Crystal	Symmetry	Method	Remark	Electron effective mass [m_e]
KNO2	C2	DFT (PBEsol)	doubtful	3.66
BeMg4SSe4	#160	HSE06 hybrid DFT	-	0.22